Simulation summary

TaW₂N₃ (space group R32, rhombohedral), on the lattice of TaV2N3 | r2SCAN | DOS near E_F (about ±0.2 eV) 0.382 states/eV per atom | VRH shear modulus G 278.6 GPa | aggregate Young's modulus Y (VRH) 723.3 GPa | elastic stiffness constant C11 921.9 GPa | elastic stiffness constant C12 346.8 GPa | elastic stiffness constant C13 440.7 GPa
Hf₆SnBi₂ (space group P6̄2m, hexagonal), +3% uniaxial strain along [0001] | HSE06 | DOS near E_F (about ±0.2 eV) 0.294 states/eV per atom
Ru₂NiAl₄ (space group R3̄m, rhombohedral) | HSE06 | minimum optical phonon frequency ω_min at the Γ point (imaginary modes negative) 93.51 cm⁻¹
Cu₄NiSi₂S₇ (space group C2, monoclinic), at 3 GPa | PBEsol | magnetic moment per atom 0.08 μ_B/atom
PbGd2NiO5 (space group Immm) | PBEsol | ρ 9.156 g cm⁻³ | average nearest-neighbor distance 2.176 Å | cell parameter a 3.753 Å | cell length b 5.728 Å | c-axis lattice parameter 11.14 Å | avg. NN distance at the Pb site (10 neighbors) 2.879 Å
Cd3HgZnS5 (space group R3m) | mBEEF | calculated min. direct gap 1.193 eV
Mn₄N (space group Pm3̄m, cubic), -1.6% uniaxial strain along [111] | MACE-MPA-0 (machine-learned potential) | strain-induced change in total energy 1.988 meV/atom | uniaxial stress (tension positive) -3.797 GPa
Y₇In₂Se₃ (space group C2/m, monoclinic) | LDA | calculated E_g 0.00 eV